DFT results

CaCu5-type lanthanum pentanickel by r2SCAN+D3 → elastic tensor component C33 293 GPa, elastic tensor component C44 69.6 GPa, elastic tensor component C66 53.7 GPa [experiment: C33 230 GPa (hexagonal), C44 59.9 GPa (hexagonal)]